Simulation summary

Compound  Theory  Valence band discontinuity ΔEv (positive if higher in the first layer) [eV]  Calculated band gap of the first layer [eV]  Calculated band gap of the second layer [eV]
BaZrO3/BaSnO3 heterostructure on a (001) BaZr0.5Sn0.5O3 substrate  a dielectric-dependent hybrid + SOC  0.0733  5.24  2.84
Ge/Al0.5In0.5P heterostructure on a (110) Ge substrate  HSE06 + SOC  1.33  0.716  2.17